Ni4GeSi (P-6m2), external pressure of 7.5 GPa by DFT-r2SCAN -> average DOS within approximately ±0.2 eV of the Fermi level 0.532 states/eV per atom